Simulation summary

crystal	space group	theory	ΔHf [eV/atom]
intermetallic Pd4InBi7	P-43m, #215	r²SCAN	-0.22
TaNb2SnC2	P63/mmc	r²SCAN	-0.54
TiTa2Co3Si2P	Imm2	r2SCAN+rVV10	-0.72
intermetallic Ho5Pt3	P6_3/mcm, #193	r²SCAN	-1.13